Calculated properties

With transition-state theory on optB88-vdW//r²SCAN+rVV10, we obtain for the reaction RuCpEt(CO)2 → Ru(C5H5)Et(CO)* + CO* (RuCpEt(CO)2 = dicarbonyl(cyclopentadienyl)(ethyl)ruthenium) at a full inhibitor layer of bis(dimethylamino)dimethylsilane (bound by SiMe2(NMe2)2 → SiC4H12N* + C2H6N*; 1.1 per nm²) on bare TiN(100) (1.78 nm² cell, gas at 10 Pa) (remark: not checked against measurements; from a constrained structure, not a true saddle; its electronic state is in doubt; the product can fall back, so it assumes a further step that takes 1 s; with estimated vibrations) a log₁₀ of the net reaction rate per surface site (s⁻¹) at 150 °C, side reactions ignored of -18.8, a log₁₀ of the net reaction rate per surface site (s⁻¹) at 250 °C, side reactions ignored of -18.4 and a log₁₀ of the net reaction rate per surface site (s⁻¹) at 350 °C, side reactions ignored of -18.0. With transition-state theory on optB88-vdW//r²SCAN+rVV10, we obtain for the reaction Ru(PhEt)(Et-chd) → Ru(Et-chd)* + PhEt* (Ru(PhEt)(Et-chd) = (1-ethyl-1,4-cyclohexadiene)(ethylbenzene)ruthenium) at a full inhibitor layer of 3-hexyne (bound by hexyne → C6H9* + ½ H2; 2.7 per nm²), less one molecule per cell, on clean Cu(111) surface (surface cell area 1.48 nm², p = 10 Pa) (remark: not checked against measurements; a by-product's leaving isn't counted; from a constrained structure, not a true saddle; the inhibitors move aside, over an unknown barrier; the product can fall back, so it assumes a further step that takes 1 s; with estimated vibrations) a log₁₀ of the net reaction rate per surface site (s⁻¹) at 150 °C, side reactions ignored of -7.1, a log₁₀ of the net reaction rate per surface site (s⁻¹) at 250 °C, side reactions ignored of -8.1 and a log₁₀ of the net reaction rate per surface site (s⁻¹) at 350 °C, side reactions ignored of -8.7. Calculations on HfCl4 adsorbed on a full inhibitor layer of dichlorodimethylsilane (bound by SiMe2Cl2 + H* → SiC2H6Cl* + HCl; 3.3 per nm²), less one molecule per cell, on a-HfO2 (6.7 OH/nm²) (slab cell with a surface area of 1.19 nm²) with rev-vdW-DF2//r²SCAN+rVV10 (remark: not checked against measurements; one patch of a glass that a learned potential made) yield a non-dissociative adsorption energy (negative if bound) of -0.88 eV. Calculations on the reaction C5H14NSi* → CH2* + C4H12NSi* at a full inhibitor layer of (dimethylamino)trimethylsilane (bound by SiMe3(NMe2) → SiC5H14N* + ½ H2; 1.8 per nm²) on clean Pt(111) surface (slab cell with a surface area of 1.67 nm²) with optB88-vdW//r²SCAN+rVV10 (remark: r2SCAN+rVV10 missed its lab check on layers' densities and losses; the products may lie far above their lowest places) yield an energy of reaction to the adsorbed products of 0.11 eV. Calculations on the reaction C6H17N2Si* → CH2* + C5H15N2Si* at a full inhibitor layer of bis(dimethylamino)dimethylsilane (bound by SiMe2(NMe2)2 → SiC6H17N2* + ½ H2; 1.9 per nm²) on clean Ru(0001) surface (slab cell with a surface area of 1.57 nm²) with transition-state theory on rev-vdW-DF2//r²SCAN+rVV10 (remark: r2SCAN+rVV10 missed its lab check on layers' densities and losses; faster ways of decomposing weren't searched; the product can fall back, so it assumes a further step that takes 1 s; the products may lie far above their lowest places; with estimated vibrations) yield a log₁₀ of the net reaction rate per surface site (s⁻¹) at 150 °C, side reactions ignored of 5.5, a log₁₀ of the net reaction rate per surface site (s⁻¹) at 250 °C, side reactions ignored of 4.3, a log₁₀ of the net reaction rate per surface site (s⁻¹) at 350 °C, side reactions ignored of 3.5 and a log₁₀ of the net reaction rate per surface site (s⁻¹) at 450 °C, side reactions ignored of 2.9. With rev-vdW-DF2//r²SCAN+rVV10, we obtain for the reaction MoO2Cl2 → MoO2Cl* + Cl* at a full inhibitor layer of aniline (bound by aniline → C6H6N* + ½ H2; 3.9 per nm²), less one molecule per cell, on Mo(110), with half a layer of O in threefold hollows (2×1) (1.82 nm² cell) (remark: not checked against measurements; the inhibitors move aside, over an unknown barrier) a reaction energy from the separated reactants to the adsorbed products of -1.18 eV. Calculations on the reaction Si-H* + Hf(MeCp)2Me(OMe) → Si-OMe* + HfH(MeCp)2Me (Hf(MeCp)2Me(OMe) = methoxo(methyl)bis(methylcyclopentadienyl)hafnium) on hydrogen-terminated 4H-SiC(0001) surface with one H bonded to each topmost Si (surface cell area 0.98 nm², p = 10 Pa) with transition-state theory on HSE06-D3(BJ)//r²SCAN+rVV10 (remark: r2SCAN+rVV10 missed its lab check on sticking probabilities; a lower path may exist; on the hexagonally stacked one of this polytype's two terraces; with estimated vibrations) yield a log₁₀ of the net reaction rate per surface site (s⁻¹) at 150 °C, side reactions ignored of -25.8, a log₁₀ of the net reaction rate per surface site (s⁻¹) at 250 °C, side reactions ignored of -21.9, a log₁₀ of the net reaction rate per surface site (s⁻¹) at 350 °C, side reactions ignored of -19.2 and a log₁₀ of the net reaction rate per surface site (s⁻¹) at 450 °C, side reactions ignored of -17.3. Calculations on the initial uptake of tricarbonyl(2,3-dimethylbutadiene)ruthenium with no inhibitor on bare Ru(0001) versus amorphous Si3N4 with 4.3 F and 4.3 NH per nm² (precursor at 10 Pa) with transition-state theory on optB88-vdW//r²SCAN+rVV10 (no better than guessing on published processes) (remark: r2SCAN+rVV10 missed its lab check on sticking probabilities; first steps on ideal surfaces, not a film's selectivity; one patch of a glass that a learned potential made; the slab has a lower form; this approach missed its lab check on selectivity; uptake on Ru(0001) may be too high; uptake on fluorinated Si3N4 may be too high) yield a log10 of the uptake rate on Ru(0001) over that on fluorinated Si3N4 at 150 °C of 14.6, a log10 of the uptake rate on Ru(0001) over that on fluorinated Si3N4 at 250 °C of 12.7 and a log10 of the uptake rate on Ru(0001) over that on fluorinated Si3N4 at 350 °C of 11.4. Calculations on the reaction Cl* + HfCp(NMe2)3 → NMe2* + Hf(C5H5)Cl(NMe2)2 (HfCp(NMe2)3 = (cyclopentadienyl)tris(dimethylamido)hafnium) on α-cristobalite SiO2(101) with 4.9 Cl per nm² (1.63 nm² cell, gas at 10 Pa) with transition-state theory on ωB97M-V//r²SCAN+rVV10 (remark: r2SCAN+rVV10 missed its lab check on sticking probabilities; a lower path may exist) yield a log₁₀ of the net reaction rate per surface site (s⁻¹) at 150 °C, side reactions ignored of -6.3, a log₁₀ of the net reaction rate per surface site (s⁻¹) at 250 °C, side reactions ignored of -5.8, a log₁₀ of the net reaction rate per surface site (s⁻¹) at 350 °C, side reactions ignored of -5.5 and a log₁₀ of the net reaction rate per surface site (s⁻¹) at 450 °C, side reactions ignored of -5.3. Calculations on MoF6 adsorbed on a full inhibitor layer of butanethiol (bound by BuSH → C4H9S* + ½ H2; 6.1 per nm²) on bare W(110) (1.48 nm² cell) with transition-state theory on optB88-vdW//r²SCAN+rVV10 (remark: not checked against measurements; each molecule is taken to wait as the bound ion; the adsorbed precursor is ionized, so this holds only at about one per cell; with estimated vibrations) yield a molecular desorption activation energy from the local Arrhenius slope at 400 °C of 1.42 eV, a common logarithm of k_des in s⁻¹ for the molecularly adsorbed species leaving intact at 250 °C of 1.6, a common logarithm of k_des in s⁻¹ for the molecularly adsorbed species leaving intact at 400 °C of 4.7 and a common logarithm of k_des in s⁻¹ for the molecularly adsorbed species leaving intact at 550 °C of 6.6. With transition-state theory on r²SCAN+rVV10, we obtain for the reaction Si-H* + SiH3Cl → Si-Cl* + SiH4 on Si0.5Ge0.5(100)-(2×1) slab with one H adsorbed on each atom of the surface dimers (surface cell area 1.22 nm², p = 10 Pa) (remark: this method missed its lab check on sticking probabilities; one random arrangement of the alloy; with estimated vibrations) a log₁₀ of the net reaction rate per surface site (s⁻¹) at 150 °C, side reactions ignored of -16.1, a log₁₀ of the net reaction rate per surface site (s⁻¹) at 250 °C, side reactions ignored of -12.8, a log₁₀ of the net reaction rate per surface site (s⁻¹) at 350 °C, side reactions ignored of -10.5 and a log₁₀ of the net reaction rate per surface site (s⁻¹) at 450 °C, side reactions ignored of -8.8. Calculations on the reaction Ru(dmbd)(CO)3 → RuC9H10O3* (in which the surface's O-H bond parts; Ru(dmbd)(CO)3 = tricarbonyl(2,3-dimethylbutadiene)ruthenium) on hydroxylated hexagonal La2O3(0001) (10.0 OH/nm²) (surface cell area 1.20 nm², p = 10 Pa) with transition-state theory on ωB97M-V//r²SCAN+rVV10 (remark: r2SCAN+rVV10 missed its lab check on sticking probabilities; the product can fall back, so it assumes a further step that takes 1 s; the slab has a lower form; the surface has many forms, and lower ones may exist) yield a log₁₀ of the net reaction rate per surface site (s⁻¹) at 150 °C, side reactions ignored of -4.9, a log₁₀ of the net reaction rate per surface site (s⁻¹) at 250 °C, side reactions ignored of -7.1, a log₁₀ of the net reaction rate per surface site (s⁻¹) at 350 °C, side reactions ignored of -8.7 and a log₁₀ of the net reaction rate per surface site (s⁻¹) at 450 °C, side reactions ignored of -9.7. With r²SCAN+rVV10, we obtain for MoO2Cl2 adsorbed on a full inhibitor layer of octylphosphonic acid (bound by OctPO3H2 → OctPO3H2*; 4.5 per nm²) on a-Al2O3 (7.2 OH/nm²) (slab cell with a surface area of 1.11 nm²) (remark: one patch of a glass that a learned potential made; the reference layer relaxed to a lower form; the slab has a lower form) a minimum interatomic distance between Mo of the adsorbed molecule and H of the inhibitor layer of 2.96 angstrom, a height of the precursor Mo atom above the topmost heavy atom of the undisturbed layer of -0.2 angstrom and a net Bader charge on the adsorbed molecule of -0.02 e. Calculations on the reaction Mo(CO)2(NO)* + H2 → MoH(CO)2(NO)* + H* (with that H on an atom that held the fragment) on Cu2O(100) with 5.6 bridging OH per nm² (a model of copper's native oxide), carrying the product of O-H* + Mo(MeCp)(CO)2(NO) → O-Mo(CO)2(NO)* + MeCpH (1.43 nm² cell, gas at 10 Pa) with transition-state theory on optB88-vdW//r²SCAN+rVV10 (remark: not checked against measurements) yield an activation energy of the reaction from the adsorbed state, from the local Arrhenius slope at 250 °C of 1.03 eV, a lg(k/s⁻¹) for the reaction starting from the adsorbed state, 250 °C of 2.7, a log kb (base 10, backward reaction, s⁻¹) at 250 °C of 2.6 and a log₁₀ of the forward reaction rate per surface site (s⁻¹) at 250 °C, back reaction ignored of -7.2. Calculations on the reaction PH2(tBu) → PH2* + tBu* (PH2(tBu) = (tert-butyl)phosphine) on clean p(2×2)-reconstructed Ge(100) surface with asymmetric dimers (surface cell area 1.28 nm², p = 10 Pa) with transition-state theory on r²SCAN+rVV10 (remark: this method missed its lab check on sticking probabilities; a higher saddle may lie on the way; a lower path may exist; a structure isn't fully relaxed; an approximate top, which may be no true saddle; with estimated vibrations) yield a log10(A / s⁻¹) for the reaction from the adsorbed state at 250 °C of 12.7 and a lg(k/s⁻¹) for the reaction starting from the adsorbed state, 250 °C of -5.9. Calculations on the reaction Ru(cymene)(chd·H)* + H2 → Ru(chd·H)(H2)* + cymene on β-Si3N4(0001) with 6.0 OH and 6.0 NH per nm², carrying the product of O-H* + Ru(cymene)(chd) → O-Ru(cymene)(chd·H)* (slab cell with a surface area of 1.50 nm²) with rev-vdW-DF2//r²SCAN+rVV10 (remark: not checked against measurements; the slab has a lower form) yield a reaction energy between isolated reactants and isolated products of 1.07 eV. Calculations on H2 adsorbed on Si(100)-(2×1), with one H on each dimer atom, carrying the product of Si-H* + Ru(EtCp)(dmpd) → Si-Ru(EtCp)* + Hdmpd (slab cell with a surface area of 1.18 nm²) with transition-state theory on HSE06-D3(BJ)//r²SCAN+rVV10 (remark: not checked against measurements; the reference surface relaxed to a lower form) yield a molecular desorption activation energy from the local Arrhenius slope at 250 °C of 0.20 eV, a common logarithm of k_des in s⁻¹ for the molecularly adsorbed species leaving intact at 150 °C of 9.4, a common logarithm of k_des in s⁻¹ for the molecularly adsorbed species leaving intact at 250 °C of 9.9, a common logarithm of k_des in s⁻¹ for the molecularly adsorbed species leaving intact at 350 °C of 10.2 and a common logarithm of k_des in s⁻¹ for the molecularly adsorbed species leaving intact at 450 °C of 10.4. Calculations on the reaction CoCp(CO)2 → Co(C5H5)(CO)* + CO* (CoCp(CO)2 = dicarbonyl(cyclopentadienyl)cobalt) on bare Co(0001) (0.84 nm² cell) with r²SCAN+rVV10 yield a net Bader charge of the reacting C atom at the TS of 0.53 e. Calculations on tetrakis(dimethylamido)hafnium adsorbed on a full inhibitor layer of butylphosphonic acid (bound by BuPO3H2 + OH* → PC4H10O3* + H2O; 3.4 per nm²), less one molecule per cell, on a-MoO3 surface (4.1 OH nm⁻²) representing the native oxide of molybdenum (slab cell with a surface area of 1.46 nm²) with HSE06-D3(BJ)//r²SCAN+rVV10 (remark: not checked against measurements; its electronic state is in doubt; may be too low, as electrons probably enter the slab's coarsely sampled conduction band; one patch of a glass that a learned potential made; the reference layer relaxed to a lower form) yield a non-dissociative adsorption energy (negative if bound) of -1.60 eV. Calculations on the reaction O-H* + Ru(EtCp)2 → O-Ru(EtCp)* + EtCpH (Ru(EtCp)2 = bis(ethylcyclopentadienyl)ruthenium) at a full inhibitor layer of aniline (bound by aniline + OH* → C6H6N* + H2O; 4.9 per nm²) on wurtzite ZnO(0001) surface hydroxylated with 5.6 OH/nm² at bridging sites (slab cell with a surface area of 1.44 nm²) with rev-vdW-DF2//r²SCAN+rVV10 (remark: not checked against measurements; from a constrained structure, not a true saddle; the polar slab has an unscreened field) yield a transition-state energy relative to the separated reactants of 8.96 eV, an Ea from the adsorbed state of 9.64 eV and a transition-state destabilization by the inhibitor (positive if raised), inhibited minus uninhibited surface at their respective best sites of 7.94 eV. With HSE06-D3(BJ)//r²SCAN+rVV10, we obtain for an inhibitor layer of trimethoxy(propyl)silane (bound by Si(nPr)(OMe)3 + H* → SiC5H13O2* + CH4O) on amorphous WO3 with 4.1 OH/nm² (model of the native oxide on W) (slab cell with a surface area of 1.46 nm²) (remark: r2SCAN+rVV10 missed its lab check on layers' densities and losses; one patch of a glass that a learned potential made) a saturation coverage, until sites run out or further molecules gain over 0.5 eV less than the first of 2.0 molecules per nm². With transition-state theory on rev-vdW-DF2//r²SCAN+rVV10, we obtain for the reaction O-H* + MoF6 → O-MoF5* + HF (with that O pulled off the surface in the product's settled form) on a-InGaZnO4 (6.9 OH/nm²) (surface cell area 1.16 nm², p = 10 Pa) (remark: not checked against measurements; a lower, reacted state exists; one patch of a glass that a learned potential made; other bonds change too; the slab has a lower form; with estimated vibrations) a kB T² d ln k_des/dT for the gaseous product at 250 °C of 0.84 eV and a base-10 logarithm of the product desorption rate constant in s⁻¹ at 250 °C of 8.3. With transition-state theory on r²SCAN+rVV10 (no better than guessing on published processes), we obtain for the initial uptake of bis(cyclopentadienyl)cobalt with no inhibitor on disordered RuO2 overlayer on Ru(0001) (3.8 OH per nm², a model of ruthenium's native oxide) versus amorphous SiO2 with 4.1 OH per square nanometre (p_precursor = 10 Pa) (remark: this method missed its lab check on sticking probabilities; first steps on ideal surfaces, not a film's selectivity; one patch of a glass that a learned potential made; the slab has a lower form; this approach missed its lab check on selectivity; uptake on oxidised Ru may be too high) a lg of the uptake rate on surface-oxidised Ru relative to that on SiO2, at 150 °C of 5.8, a lg of the uptake rate on surface-oxidised Ru relative to that on SiO2, at 250 °C of 5.3 and a lg of the uptake rate on surface-oxidised Ru relative to that on SiO2, at 350 °C of 5.1. Calculations on bis(ethylcyclopentadienyl)ruthenium adsorbed on pristine cubic TaN(100), distorted (slab cell with a surface area of 1.54 nm²) with optB88-vdW//r²SCAN+rVV10 (remark: not checked against measurements; a structure isn't fully relaxed; its electronic state is in doubt; the ideal slab's distortion is peculiar to this cell) yield a non-dissociative adsorption energy (negative if bound) of -1.09 eV. With r²SCAN+rVV10, we obtain for the reaction Hf(OtBu)4 → Hf(OtBu)3* + OtBu* (Hf(OtBu)4 = tetrakis(tert-butoxo)hafnium) on NiAl(110) (clean surface) (slab cell with a surface area of 0.92 nm²) (remark: this method missed its lab check on barriers; crowded by its periodic images; the saddle may be that of another motion) an Ea from the adsorbed state of 1.15 eV and a transition-state energy relative to the separated reactants of -0.84 eV. Calculations on the initial uptake of (tert-butyl)phosphine with no inhibitor on clean Ge(100)-p(2×2) with buckled dimers vs. amorphous SiO2 with 4.1 OH/nm² (p_precursor = 10 Pa) with transition-state theory on optB88-vdW//r²SCAN+rVV10 (no better than guessing on published processes) (remark: r2SCAN+rVV10 missed its lab check on sticking probabilities; first steps on ideal surfaces, not a film's selectivity; one patch of a glass that a learned potential made; the limits are for a further step that takes 1 s or no time; the slab has a lower form; this approach missed its lab check on selectivity; uptake on SiO2 may be too low; uptake on bare Ge may be too low) yield a lower bound on log10 of the ratio of the uptake rate on bare Ge to that on SiO2 at 400 °C of 10.4, a lower bound on log10 of the ratio of the uptake rate on bare Ge to that on SiO2 at 500 °C of 7.5, a lower bound on log10 of the ratio of the uptake rate on bare Ge to that on SiO2 at 600 °C of 7.3, an upper bound on log10 of the ratio of the uptake rate on bare Ge to that on SiO2 at 400 °C of 17.0, an upper bound on log10 of the ratio of the uptake rate on bare Ge to that on SiO2 at 500 °C of 14.9 and an upper bound on log10 of the ratio of the uptake rate on bare Ge to that on SiO2 at 600 °C of 13.3.